At the G0W0@ωB97X-D3(BJ)//ωB97X-D3(BJ) level, gaseous BCl2(OtBu) (name: (tert-butoxy)dichloroborane) (remark: not checked against measurements) shows an ionisation energy of occupied level 15, counted from the highest, degenerate levels grouped of 20.2 eV, an ionisation energy of occupied level 16, counted from the highest, degenerate levels grouped of 23.0 eV, an ionisation energy of occupied level 17, counted from the highest, degenerate levels grouped of 25.4 eV, an ionisation energy of occupied level 18, counted from the highest, degenerate levels grouped of 25.5 eV, an ionisation energy of occupied level 19, counted from the highest, degenerate levels grouped of 26.1 eV and an ionisation energy of occupied level 20, counted from the highest, degenerate levels grouped of 32.3 eV.
At the G0W0@ωB97X-D3(BJ)//ωB97X-D3(BJ) level, gaseous BF3(NHMe2) (name: (dimethylamine)trifluoroboron) (remark: not checked against measurements) shows an ionisation energy of occupied level 15, counted from the highest, degenerate levels grouped of 22.9 eV, an ionisation energy of occupied level 16, counted from the highest, degenerate levels grouped of 24.5 eV, an ionisation energy of occupied level 17, counted from the highest, degenerate levels grouped of 30.6 eV, an ionisation energy of occupied level 18, counted from the highest, degenerate levels grouped of 36.0 eV and an ionisation energy of occupied level 19, counted from the highest, degenerate levels grouped of 37.2 eV.